Calculated properties

According to AFQMC, SrSe2 [C2/c] has a cohesive energy per atom of 3.848 eV atom⁻¹.

According to AFQMC, CsCl-type H4NF has a cohesive energy per atom of 3.448 eV atom⁻¹.

According to AFQMC, CdGa2O4 [P-42m] has a cohesive energy per atom of 4.343 eV atom⁻¹.

According to AFQMC, ordered Cs0.5Rb0.5HS [Pm] has a cohesive energy per atom of 2.990 eV atom⁻¹.